Simulation summary

Ni2GaO4 [Fd-3m]
functional: r²SCAN
density: 6.07 g/cc
energy relative to competing phases: 15 meV/atom
atomisation energy per atom: 4.84 eV per atom
total density of states (TDOS) at EF: 0.45 per eV per atom

Th3As3Te [R3c]
functional: r²SCAN
density: 9.40 g/cc
energy relative to competing phases: 59 meV/atom
atomisation energy per atom: 5.58 eV per atom
total density of states (TDOS) at EF: 0.72 per eV per atom